| Crystal | Space group | System | Theory | Remark | me* [m_e] | lab value |
|---|---|---|---|---|---|---|
| NaLiClBr | R3m | -1.5% uniaxial strain along [0001] | MS2 | - | 0.41 | - |
| gray Se | - | - | r2SCAN | - | 0.28 | - |
| Cs2AgCuO2 | C2/m | - | r2SCAN | - | 0.98 | - |
| Cd3SiO5 | P4/nmm | +1% biaxial strain in the (001) plane | PBEsol | - | 0.24 | - |
| Zr2HfTiO8 | Immm | -1.6% biaxial strain in the (001) plane | PBEsol | - | 1.08 | - |
| PbGeSiO6 | P2 | - | r2SCAN | - | 0.67 | - |
| SnHfO2S | P4/mmm | - | r2SCAN | - | 0.14 | - |
| Ba2TiPbO6 | Amm2 | +3% biaxial strain in the (001) plane, other dimensions held | r2SCAN | - | 0.51 | - |
| BeCdZnTe3 | P3m1 | - | GLLB-SC | - | 0.12 | - |
| Al3P2As | P3m1 | - | LDA | - | 0.32 | - |
| GaAlO3 | R3c | +1% biaxial strain in the (0001) plane, other dimensions held | PW91 | - | 0.33 | - |
| GaBN2 | P3m1 | - | MS2 | - | 0.34 | - |
| quartz (SiO2) | P3_221 | at 6 GPa | r2SCAN | - | 0.47 | SiO2 (amorphous): electron mass = 0.5 m_e (film, tunnelling effective mass, thermally grown thin oxide, Fowler-Nordheim tunnelling) |
| ordered CdS0.75Se0.25 | Pm | - | PBEsol | - | 0.10 | - |
| ordered Hf0.5Zr0.5O2 | P2_1/m | +6.75% shear strain between [100] and [010] | PBE | - | 0.93 | - |
| Ga2Al5As7 | C2 | +1.5% biaxial strain in the (100) plane | PBE | - | 0.09 | - |
| Hf2ZrS6 | C2/m | +0.5% biaxial strain in the (001) plane | LDA | doubtful | 0.56 | - |
| ordered Sc0.5Ga0.5N | P3m1 | +4.5% biaxial strain in the (11-20) plane, other dimensions held | WC | - | 0.19 | - |
| TiGeSi2O8 | P3m1 | at 15 GPa | PBEsol+U | - | 0.87 | - |
| SnSi5C6 | P3m1 | -2.4% biaxial strain in the (0001) plane, other dimensions held | PBE | - | 0.52 | - |
| ordered MoS1.5Te0.5 | Imm2 | - | vdW-DF-cx | doubtful: the gap is so narrow that the bands may be inverted | 0.63 | - |
| Ge2Sc2Te5 | Cm | - | PBE | doubtful | 0.82 | - |
| Sc4PO4Cl | C2/m | - | LDA | doubtful | 0.83 | - |
| NaY2FeO6 | R-3 | -1.5% uniaxial strain along [0001] | r2SCAN | - | 1.87 | - |